DFT results

crystal  symmetry  case  theory  remark  result
MgTe₃  P4̄2₁m, no. 113  (001) biaxial strain, ε = -3%  PBEsol  -  (001) out-of-plane strain 3.499 %
FePt  Pm3̄m, no. 221  at the lattice parameters of FeCo  PET-OMat-S (machine-learned potential)  without LO-TO splitting  top zone-centre optical mode 305 cm-1